Simulation summary

- amorphous oxide of In and Ga in the atomic ratio 2:1, In atom (bonded to 5 O; 3.01 Å from the defect) at interstitial H (charge +1; as a hydroxyl; nearest metals In at 2.5 Å, In at 2.6 Å, In at 2.8 Å, Ga at 2.9 Å and In at 3.0 Å): LAK on r2SCAN geometries (remark: such values missed their lab check, which had only other elements; a learned potential made the glass; includes a lasting rearrangement of the glass) nuclear quadrupole interaction constant C_Q(¹¹⁵In) -143 MHz
- indium diffusion along the (10-12)[1-210] symmetric tilt grain boundary in hexagonal close-packed ruthenium: PBEsol (remark: the same calculation in r2SCAN missed its lab check) [1-210] diffusion activation energy, migration plus any defect formation 3.87 eV, [10-1-1] diffusion activation energy, migration plus any defect formation 4.52 eV, activation energy in the easiest direction minus the bulk value -1.17 eV, activation energy of the triple product sδD_gb minus that of bulk diffusion (easiest direction) -1.88 eV
- hexagonal lanthanum oxide (P-3m1, no. 164), Co(La): r²SCAN number of unpaired electrons in the +4 charge state 4, number of unpaired electrons in the +3 charge state 3, number of unpaired electrons in the +1 charge state 5, number of unpaired electrons in the 0 charge state 4, number of unpaired electrons in the -1 charge state 3, number of unpaired electrons in the -2 charge state 2
- alpha-cristobalite SiO2 (101) surface carrying 4.9 × 10¹⁴ single silanols/cm², band of the symmetric Si-O stretch of O bonded to two Si (mixed with the Si-C stretch of CH2 bonded to C and Si; skeletal bend at Si bonded to C and three O; one mode per cell) at the reacting site after the step O-H* + Si(nPr)(OMe)3 → O-Si(nPr)(OMe)2* + MeOH, in-plane cell area of 1.6 nm²: r2SCAN+rVV10 (remark: not checked against measurements; the product may have lower forms; less sure, as it couples to atoms that were held) integrated IR absorption intensity per cell, polarised along the surface normal 2.6 km/mol
- glassy ZnSnO3, one Ne atom, bottleneck of one cell, d(center–nearest atom) = 1.04 Å in the unperturbed host, guest–host d_min = 2.11 Å for Ne···Zn: r2SCAN+rVV10 (remark: a learned potential made the glass; bonds of the glass change; the gas only turns or shifts at the saddle) hop length d over the migration barrier 0.7 Å, maximum net displacement of a glass atom in the jump over the barrier 1.1 Å
- In-Ga-Zn oxide (amorphous, 2:1:2 metal atomic ratio), O atom (bonded to 3 In; 2.66 Å from the defect) at an O vacancy holding two H (charge 0; as two H on metals; the missing O was bonded to 1 In, 1 Ga and 1 Zn; nearest metals Ga at 1.7 Å, Zn at 2.1 Å, In at 2.2 Å, Zn at 3.4 Å and Ga at 3.5 Å): LAK on r2SCAN geometries (remark: such values missed their lab check; a learned potential made the glass) ¹⁷O quadrupolar coupling constant C_Q 5.62 MHz
- the reaction Rh(CH2CHCH2)2* → Rh(CH2CHCH2)(CH2CHCH)* + H* on Rh(100): rev-vdW-DF2 (remark: this method missed its lab check) activation energy from the adsorbed reactant 0.41 eV
- non-crystalline In2O3, In atom (bonded to 6 O; 2.61 Å from the defect) at interstitial H (charge +1; as a hydroxyl; nearest metals In at 2.6 Å, In at 2.6 Å, In at 2.6 Å, In at 2.7 Å and In at 2.8 Å): LAK on r2SCAN geometries (remark: such values missed their lab check, which had only other elements; a learned potential made the glass) nuclear quadrupole interaction constant C_Q(¹¹⁵In) 156 MHz
- amorphous In-Ga-Zn oxide (In:Ga:Zn = 2:3:1), O atom (bonded to 2 In and 1 Ga; 3.97 Å from the defect) at an O vacancy (charge 0; the missing O was bonded to 2 In and 2 Ga; nearest metals In at 1.9 Å, Ga at 1.9 Å, Ga at 2.4 Å, In at 2.4 Å and In at 3.6 Å): LAK on r2SCAN geometries (remark: such values missed their lab check; a learned potential made the glass) ¹⁷O quadrupolar coupling constant C_Q 3.57 MHz
- trivalent Si center back-bonded to two Si atoms and one O atom near the Si(001)/Al2O3 interface, 0.6 Å into the Si from interface 2, the lower (001) face of Si against Al2O3, total charge 0, reaction: Si-F + H2O → Si-OH + HF: HISS (remark: one path at one site in one model; an end point may not be fully relaxed; not checked against measurements) E_IS − [E(neutral passivated site) + E(H2O, gas)] -0.80 eV, transition state (TS) energy with the non-interacting neutral passivated defect and H2O gas molecule as the reference 1.26 eV
- Hf (P63/mmc), Fe migration by the interstitial mechanism: r²SCAN (remark: not checked against measurements; activation energies built on it missed their lab check) diffusion barrier along [001] 0.12 eV, 3D migration barrier 0.39 eV
- Mg3CdTe4 (P-43m), Fe on Mg's site, an ordered alloy: DD-RSH-CAM (remark: this method missed its lab check) highest stable defect charge state 1 e, lowest stable charge state 0.00 e
- cerium-doped Hf0.5Zr0.5O2, antipolar orthorhombic phase (Pbca), dopant concentration 12.5% of cation sites, in-plane lattice fixed to the polar phase's (001) plane at 0% biaxial strain, most stable orientation of this phase, one Hf14Zr14Ce4O64 special quasirandom structure: r²SCAN (remark: not checked against measurements) relative energy with respect to the ferroelectric Pca2_1 film -1.6 meV per formula unit
- glassy MgSiO3, one He atom, at one cell's bottleneck, in a ring of 2 Mg, 3 Si and 5 O atoms, centred 1.75 Å from the nearest atom of the undisturbed glass, closest contact He to O 2.10 Å: PBE0-D3(BJ) on r2SCAN+rVV10 geometries (remark: not checked against measurements; a learned potential made the glass) overall permeation barrier along the optimal minimum-energy path (MEP) through the glass, referenced to the isolated gas species 1.06 eV, diffusion barrier (highest point on the lowest-barrier path through the glass, relative to the lowest-energy site) 0.97 eV
- HfO2(-111) (monoclinic, fluorinated, F coverage 18.3 nm⁻²), surface Hf atom (bonded to 3 O and 4 F, and to C of the adsorbate; 2.2 Å below the adsorbate-free surface's top heavy atom) beside intact adsorbed InMe3, θ = 0.76 nm⁻²: PBEsol ΔSCF on r2SCAN+rVV10 geometries (remark: its lab check passed, but had no case like this; the surface is metastable, as it has a lower form; partly dissociated, with a bond stretched by over 18%; its calibration, in a metal, may not carry over; at best metastable, as a reacted form is lower; a bond of the surface opens; less sure for a transition metal in a compound) Hf 4f7/2 core ionization energy (relative to the vacuum level of the surface with no adsorbate, calibrated using one experimental peak) 23.79 eV
- In-Ga-Zn oxide (amorphous, 3:1:1 metal atomic ratio), O atom (bonded to 1 In, 2 Ga and 1 Zn; 3.99 Å from the defect) at interstitial H (charge -1; as a hydroxyl; nearest metals Zn at 2.3 Å, In at 2.4 Å, In at 2.5 Å, In at 3.0 Å and In at 3.2 Å): HSE06 on r2SCAN geometries (remark: such values missed their lab check; a learned potential made the glass; it may ionize in a larger cell; metals trap two of the electrons, and in HSE06 such forms are almost never as stable as charge +1) ¹⁷O quadrupolar coupling constant C_Q 3.56 MHz
- aqueous oxidation of the Si-As bond of SiH2(OH)-AsH2 (a cluster model of arsenic-doped silicon) by H2O2 with NH3, stepwise oxidation by 1 molar preassociated etchant with 3 added explicit waters: PBE0-D3(BJ)/SMD//B3LYP-D4 (remark: this method missed its lab check) Gibbs energy of activation at 25 °C taken as the largest increase from the reactants or any preceding minimum 45.7 kJ mol⁻¹, per-bond log10 TST rate (rate in s⁻¹) for 1 M preassociated etchant at T = 25 °C 4.8
- freestanding (-111)-oriented monoclinic ZrO2 (P21/c) thin film with a thickness of 6 cation layers, 2 Zr of the second cation layer replaced by La, with 1 O vacancy, per 44 Å² cell, no adsorbates: r2SCAN+rVV10 (remark: this method missed its lab check; includes a move of the O vacancy to the surface) ΔE_seg referenced to the film's central layers (negative if exothermic) -0.372 eV per La
- monoclinic zirconia, Y(Zr)–V(O) pair, global-minimum configuration found for each charge state: r²SCAN (remark: its two charges lie on unlike sites or axes; not checked against measurements) trap level E_t − E_v (+/0) 3.07 eV, pressure coefficient of the (+1/0) transition level relative to the valence band maximum -1 meV/GPa, pressure coefficient of E_C − ε(+1/0) 2 meV/GPa
- Co(CH3C(O)CC(CH3)O)(acac)* → Co(acac)* + CH3C(O)CC(CH3)O* on the Co/Si-terminated CoSi2(110) surface, acac: acetylacetonate: harmonic transition-state theory on r2SCAN+rVV10//rev-vdW-DF2 (remark: the same calculation in rev-vdW-DF2 missed its lab check on barriers; the barrier may be too low, as DFT didn't follow the whole path; the barrier may be far too high, as the path may not begin at the reactant's lowest pose) log10 of the rate constant of the forward reaction in s⁻¹ at 200 °C 8.7, log10 of the rate constant of the forward reaction in s⁻¹ at 300 °C 9.3, log10 of the rate constant of the forward reaction in s⁻¹ at 400 °C 9.7
- Si(110) surface with each topmost Si atom bonded to one H atom, etch step (*Si)SiF3 + HCl(g) → *SiH + SiClF3(g) (HCl breaking the last Si-Si back bond; once the site has reacted with 2 HF), simulation cell of 1.25 nm²: r2SCAN+rVV10 (remark: this method missed its lab check on barriers; a lower path may exist; may include the relief of strain in an etched pit) reverse activation energy relative to the adsorbed products 4.83 eV
- BiSbTe3 (P2/m, no. 10), vanadium incorporated on the antimony sublattice, alloy with ordered site occupancies, growth conditions best suited to forming the defect, μ_V − μ_V(elemental) = -1.22 eV, μ_Sb − μ_Sb(elemental) = 0 eV: r2SCAN+rVV10 with HSE06 band edges (remark: an unsure finite-size correction; the defect may not keep this charge in a larger cell; not checked against measurements) formation energy in the +1 charge state with the Fermi level at the valence band maximum 0.93 eV
- θ-alumina, Hf(Al)–V(O) pair, global-minimum configuration found for each charge state: HSE06 (remark: not checked against measurements) min eig(P_ij), elastic dipole tensor, q = -1, E_F − E_VBM = 0 (positive for expansion) 4.9 eV, middle eigenvalue of the elastic dipole tensor, charge state -1, E_F at the valence band maximum (positive for lattice expansion) 6.7 eV, elastic dipole tensor, max. principal value (q = -1, E_F at VBM, > 0 for expansion) 20.9 eV
- platinum (Fm-3m, no. 225), suspended (111)-oriented film, 1.13 nm in thickness,, 5 atomic layers thick, top surface covered by an ordered chlorine overlayer at 7.5 atoms nm⁻², T = 300 K, current ∥ [1-21]: PBEsol + non-self-consistent spin-orbit coupling (remark: not checked against measurements; the adsorbed atoms are so close that they probably repel and overlap) ballistic electrical conductance per unit width with a rigid -0.2 eV shift of the Fermi level 20.2 G₀/nm, ballistic electrical conductance per unit width with a rigid -0.1 eV shift of the Fermi level 20.9 G₀/nm, ballistic electrical conductance per unit width with a rigid +0.1 eV shift of the Fermi level 17.1 G₀/nm, ballistic electrical conductance per unit width with a rigid +0.2 eV shift of the Fermi level 16.0 G₀/nm
- amorphous oxide of In and Ga in the atomic ratio 1:2, In atom (bonded to 5 O; 2.86 Å from the defect) at interstitial H (charge +1; as a hydroxyl; nearest metals Ga at 2.2 Å, Ga at 2.4 Å, Ga at 2.5 Å, In at 2.9 Å and Ga at 3.3 Å): LAK on r2SCAN geometries (remark: such values missed their lab check, which had only other elements; a learned potential made the glass) nuclear quadrupole interaction constant C_Q(¹¹⁵In) 131 MHz
- a-InGaZnO4 (6.9 OH/nm²), band of the Ga-O stretch of OH bonded to Ga (one mode per cell) at the reacting site after the step O-SiH2(NEt2)* + H2O → O-SiH2(OH)* + HNEt2 (earlier: SiH2(NEt2)2 binds at O-H and loses NEt2 as HNEt2), in-plane cell area of 1.2 nm²: PBEsol (remark: such values missed their lab check in r2SCAN+rVV10; one small patch, and a learned potential made the glass; the product may have lower forms) harmonic frequency ω 582 cm-1
- CuI (F-43m), in tension along [111], other stresses relaxed: r²SCAN (remark: on a k-mesh that may miss the band edges) calculated E_g at 12.5% strain in tension 1.17 eV, calculated E_g at 13.8% strain in tension 1.11 eV, calculated E_g at 14.4% strain in tension 1.10 eV, calculated E_g at 15% strain in tension 1.56 eV
- Ag_i in amorphous W64B20N16, largest-void insertion with ionic relaxation, mean of the per-site values: RPBE on r2SCAN geometries (remark: the same calculation in r2SCAN missed its lab check; a learned potential made the glass; the glass settled further at some sites; other atoms move most in some hops; single hops understate the barrier to diffusion) energy barrier of the most facile single hop 2.27 eV, transition-state solution energy for the easiest hop, relative to bulk silver 4.26 eV
- zinc-blende Si0.5Ge0.5, Ir(Si), an ordered alloy, charge 0, spin 1/2, about C3v symmetry, nucleus: Ge with 4 Si at 2.40 to 2.41 Å, 6.13 Å from the atom with the most spin, mean of 3 alike: HSE06 (remark: the isotropic part lacks core polarization) isotropic hyperfine coupling A_iso of the ⁷³Ge nucleus -7.44 MHz, uniaxial part (A∥ − A_iso)/2 of the Ge-73 hyperfine tensor -0.94 MHz
- AlAs (F-43m) with Sn on 3.12% of the Al sites (6.8×10²⁰ cm⁻³), periodic array of neutral dopants, at the undoped r2SCAN lattice, no spin-orbit coupling: HSE06 on r2SCAN geometries (remark: not checked against measurements; unreliable, as the coarse k-mesh may polarize the carriers falsely; its carriers are neither clearly free nor bound) net magnetic moment per dopant 0.95 Bohr magnetons, on-site magnetic moment of tin 0.13 Bohr magnetons, magnetic moment on the neighbours of Sn 0.16 Bohr magnetons
- tetragonal strontium titanate, Os(Ti), charge -1, spin 1/2, about C4h symmetry, nucleus: Os with 6 O at 1.99 to 2.02 Å, part of the defect and with the most spin: r2SCAN on HSE06 geometries (remark: transition-metal guests' couplings missed their lab check; some of the distortion may be the host's own; the orbital term is left out, and may be large; the isotropic part lacks core polarization; in a test radical the isotropic part was over 25% off the all-electron value) b(¹⁸⁹Os) (with A∥ = a + 2b) -61.8 MHz
- O vacancy near the SiO2 interface on the polar faces of 4H-SiC (model 3), 1.9 Å into the amorphous SiO2 from interface 1, the Si face, (0001), of 4H-SiC against SiO2, total charge 0, reaction: Si-Si + H2 → Si-H + H-Si: r²SCAN (remark: one path at one site in one model; the reactants have a lower arrangement; only H's modes are counted; not checked against measurements) zero-point energy contribution to the forward reaction barrier for hydrogen (¹H) 0.037 eV, ΔZPE of the forward barrier for D 0.027 eV, ΔE_ZPE,rev (H) -0.110 eV, zero-point shift of the backward barrier, ²H -0.078 eV, reaction ZPE change, products minus reactants, with ¹H 0.147 eV, ZPE correction to the reaction energy (D) 0.104 eV